We ran r²SCAN on a Si dangling bond (backed by two Si and one Ge) near the interface of HfO2/SiO2 on Si0.75Ge0.25(001) strained to Si (0.4 Å into the Si0.75Ge0.25 from interface 1, the upper (001) face of Si0.75Ge0.25 against SiO2, total charge 0, reaction: Si-H + HF → Si-F + H2) (remark: one path at one site in one model; only H's modes are counted; not checked against measurements) and found that its zero-point correction to the forward barrier (with hydrogen) is -0.107 eV, its zero-point correction to the forward barrier (with deuterium) is -0.075 eV, its zero-point correction to the reverse barrier (with hydrogen) is -0.021 eV, its zero-point correction to the reverse barrier (with deuterium) is -0.015 eV, its zero-point correction to the reaction energy (with hydrogen) is -0.086 eV and its zero-point correction to the reaction energy (with deuterium) is -0.061 eV.
We ran r²SCAN on a Ge DB backed by three Ge atoms near the Ge(001)/SiO2 interface (1.1 Å into the Ge from interface 2, total charge +1, reaction: Ge-H + H in a bond of the channel → bare Ge + H2) (remark: one path at one site in one model; only H's modes are counted; not checked against measurements) and found that its zero-point correction to the forward barrier (with hydrogen) is -0.061 eV, its zero-point correction to the forward barrier (with deuterium) is -0.043 eV, its zero-point correction to the reverse barrier (with hydrogen) is 0.001 eV, its zero-point correction to the reverse barrier (with deuterium) is 0.001 eV, its zero-point correction to the reaction energy (with hydrogen) is -0.062 eV and its zero-point correction to the reaction energy (with deuterium) is -0.044 eV.
We ran r²SCAN on a C dangling bond (backed by three C) near the interface of SiO2 on diamond(111) (0.7 Å into the diamond from interface 1, total charge 0, reaction: C• + H2O → C-OH + H) (remark: one path at one site in one model; an end point may not be fully relaxed; only H's modes are counted; not checked against measurements) and found that its zero-point correction to the forward barrier (with hydrogen) is -0.250 eV, its zero-point correction to the forward barrier (with deuterium) is -0.177 eV, its zero-point correction to the reverse barrier (with hydrogen) is 0.010 eV, its zero-point correction to the reverse barrier (with deuterium) is 0.007 eV, its zero-point correction to the reaction energy (with hydrogen) is -0.260 eV and its zero-point correction to the reaction energy (with deuterium) is -0.184 eV.
When near-interfacial oxygen vacancy in the HfSiO4/Si(001) system (7.1 Å into the amorphous HfSiO4 from interface 1, the upper (001) face of Si against HfSiO4, total charge +1, reaction: H in the O vacancy → the vacancy + H on a nearby anion) is calculated with r²SCAN (remark: one path at one site in one model; the products have a lower arrangement; only H's modes are counted; not checked against measurements), the zero-point correction to the forward barrier (with hydrogen) is -0.107 eV, the zero-point correction to the forward barrier (with deuterium) is -0.076 eV, the zero-point correction to the reverse barrier (with hydrogen) is -0.169 eV, the zero-point correction to the reverse barrier (with deuterium) is -0.120 eV, the zero-point correction to the reaction energy (with hydrogen) is 0.062 eV and the zero-point correction to the reaction energy (with deuterium) is 0.044 eV.